Calculated properties

At the r²SCAN ΔSCF on r²SCAN+rVV10 geometries level, an O atom (in C4H13N2OSn; bonded to H and Sn, and to Hf of the surface) of the adsorbed product of the step O-Sn(NMe2)3* + H2O → O-Sn(NMe2)2(OH)* + HNMe2 (earlier: Sn(NMe2)4 binds at O-H and loses NMe2 as HNMe2) on OH-terminated m-HfO2(-111) (terminal OH: 2.3 nm⁻², bridging OH: 2.3 nm⁻²) (adsorbate coverage of 0.76 per nm²) (remark: its lab check passed, but had no case like this; the product may have lower forms) shows an O 1s BE (vs. E_vac of the adsorbate-free surface, one-point calibration to experiment) of 537.42 eV, an O 1s BE shift from the substrate signal of 2.22 eV, an initial-state contribution to the substrate-referenced oxygen 1s binding-energy shift of 1.20 eV and a final-state (screening) contribution to the O 1s binding energy shift from the substrate line of 1.02 eV.
At the rev-vdW-DF2//r²SCAN+rVV10 level, the reaction Mg-O-H* + SiMe3(NMe2) → Mg-O-SiMe3* + HNMe2 (next cycle's ligand exchange; following O-H* + MgCp2 → O-Mg(C5H5)* + CpH and then O-Mg(C5H5)* + H2O → O-Mg(OH)* + CpH; the grafted Mg is bonded to two O and one OH of the surface) on (101) surface of α-cristobalite SiO2 with 4.9 Q³ silanols per nm² (1.63 nm² supercell) (remark: not checked against measurements; the reference surface relaxed to a lower form; the starting fragment isn't quite the equation's) shows a reactant adsorption energy (negative if bound) of -1.00 eV.